Calculated properties

| Compound | System | Method | Remark | Result |
|---|---|---|---|---|
| reaction 21 NiSi(s) + NiCp2(g) → 11 Ni2Si(s) + 10 SiC(s) + 5 H2(g) | - | rev-vdW-DF2 | this method missed its lab check, putting depositions too far uphill | electronic reaction energy -5.18 eV; reaction free energy with each gas at 1 bar (200 °C) -7.86 eV; reaction free energy with each gas at 1 bar (300 °C) -8.22 eV; reaction free energy with each gas at 1 bar (400 °C) -8.56 eV |
| silanol-terminated SiO2 (α-cristobalite, (101) face) with 4.9 single ≡Si–OH sites per nm² | N atom (in C4H13N2Sn; bonded to 2 C and Sn; accepting an H bond from O; one of 2 alike) of the adsorbed product of the step O-Sn(NMe2)3* → O-SnH(NMe2)2* + MeN=CH2 (earlier: Sn(NMe2)4 binds at O-H and loses NMe2 as HNMe2), coverage = 0.61/nm2 | r2SCAN on r2SCAN+rVV10 geometries | the product may have lower forms | Bader charge of N (ground state) -1.22 e; Bader charge of N (with the core hole, counting its charge) -1.17 e; adsorbate's gain of Bader electrons with the core hole (which overstates the charge transfer) 0.14; range of the initial-state N 1s shifts over the like atoms (highest less lowest) 0.21 eV |